Computed values

Hf5Sb3 (Pnma)
functional: r2SCAN
formation energy from the elements: -0.54 eV per atom